formula, system, method, remark, result
fcc Au Σ7 (321)[-111] symmetrical tilt boundary containing K, "substitutional at an Au site 3.7 Å from the GB plane, one solute per 0.95 nm²", DFT-r2SCAN, this method missed its lab check, segregation energy from substitutional solution in bulk gold (negative when the solute is bound) -0.46 eV
t-phase ZrO2 (P42/nmc) doped with 12.5% Ta (cation-site basis) and 6.25% N (anion-site basis), "fully relaxed, single Zr28Ta4O60N4 SQS", DFT-PBEsol, the same calculation in r2SCAN+rVV10 missed its lab check, "direction-averaged clamped-strain static permittivity 51.0; lowest principal low-frequency permittivity at constant strain, electronic plus ionic 21.1; intermediate principal value of the clamped static dielectric tensor 59.1; greatest principal value of the static relative permittivity tensor at zero strain change 72.8"